Calculated properties

Task: estimate the r2SCAN+rVV10 result for LiPaO3 in R-3m.
Answer: V/N 12 Å^3/atom

Task: estimate the DFT-r2SCAN result for Sr19CuIn12 in Pm.
Answer: ΔH_f -0.4 eV atom⁻¹

Q: What does r2SCAN+rVV10 give for K2Hf6P3Te6 in P-31m?
A: The density is 7.40 g/cc, the energy relative to the most stable decomposition products is -25 meV atom⁻¹, the cohesive energy E_c is 5.22 eV atom⁻¹ and the total DOS at the Fermi energy is 0.27 per eV per atom.

Q: What does DFT-r2SCAN give for Mg2Ti5ReN8 in Immm (remark: the magnetic order is undecided)?
A: The net magnetic moment μ is 0.0 μ_B/atom.

Q: What does DFT-HSE06 give for Ca5Mg4V6O24 in I4122?
A: The static dielectric constant κ is 10.

Q: What does DFT-r2SCAN give for Sc2Fe3Co in R-3m?
A: The ΔH_f is -0.2 eV atom⁻¹.

Q: What does DFT-r2SCAN give for Ni2Cu49Ge6 in C2/m?
A: The ΔH_f is 0.0 eV atom⁻¹.

Task: estimate the DFT-HSE06 result for TiTa3S6 in P6_322.
Answer: theoretical E_g (direct) 0.22 eV

Task: estimate the DFT-r2SCAN result for the (312) surface of InGa4Sb5 in I-4.
Answer: surface energy σ 0.5 J/m^2

Task: estimate the DFT-r2SCAN result for Co2HgAs2 in I4/mmm.
Answer: theoretical band-gap energy 0.0 eV

Task: estimate the DFT-r2SCAN result for a neutral N vacancy in NaZr2N3 in I4/mmm.
Answer: total magnetic moment change ΔM upon vacancy formation 0.00 μB

Q: What does PET-MAD corrected by r2SCAN give for PbZrO4 in P2/c (temperature: 1600)?
A: The max(α_a, α_b, α_c) − min(α_a, α_b, α_c) for 300–1600 K (MD, DFT-corrected potential) is 23.6 10⁻⁶/K.

Task: estimate the RPBE result for the (100) surface of Mn2Ni3Ga in C2/m (slab: large).
Answer: C adsorption energy (RPBE) 1.84 eV, O adsorption energy (RPBE) 0.07 eV and RPBE adsorption energy difference E_ads(C) − E_ads(O) 1.77 eV

Q: What does DFT-r2SCAN give for Ni5GeB2 in I4/mcm?
A: The density is 8.29 g/cc, the energy relative to the most stable decomposition products is 50 meV atom⁻¹, the cohesive energy E_c is 5.19 eV atom⁻¹ and the total DOS at the Fermi energy is 0.47 per eV per atom.

Q: What does DFT-r2SCAN give for MoB2O6 in Pmn2_1?
A: The density is 3.21 g/cc, the energy relative to the most stable decomposition products is 42 meV atom⁻¹ and the cohesive energy E_c is 6.19 eV atom⁻¹.

Task: estimate the RPBE result for the (010) surface of Lu3Ru2In in Cmcm.
Answer: N adsorption energy (RPBE) -0.72 eV

Task: estimate the DFT-r2SCAN result for Ag3SiO4 in P-43n.
Answer: ΔH_f -1.2 eV atom⁻¹

Q: What does DFT-PBEsol give for a (10-12)-oriented surface of HfTiC in P6_3/mmc?
A: The surface energy σ is 2.3 J/m^2.

Task: estimate the DFT-r2SCAN result for Ti9C8 in R-3.
Answer: density 4.77 g/cc, energy relative to the most stable decomposition products -6 meV atom⁻¹, cohesive energy E_c 7.05 eV atom⁻¹ and total DOS at the Fermi energy 0.20 per eV per atom

Q: What does DFT-r2SCAN give for Na2SnS3 in C2/m?
A: The V/N is 21 Å^3/atom.

Task: estimate the DFT-r2SCAN result for SiSe2 in I-43m.
Answer: shear modulus G 11 GPa and E 27 GPa

Q: What does r2SCAN, against HSE06's band edges give for hydrogen at an interstitial site in CuInSi2P4 in I-42m?
A: The donor ionisation energy (E_C − E_D) is 0.55 eV, the acceptor level above the VBM is 0.49 eV, the depth of the deepest CTL from the closest band edge is 0.49 eV and the E_f(H_i⁺, E_F = E_VBM) is 1.30 eV.

Task: estimate the DFT-HSE06 result for Zn2PCl in P212121.
Answer: theoretical E_g (direct) 3.18 eV, density 3.40 g/cc and energy relative to the most stable decomposition products 9 meV atom⁻¹

Q: What does DFT-r2SCAN give for a (211)-oriented surface of ScHf5Pd16Si7 in I4mm?
A: The surface energy σ is 1.9 J/m^2.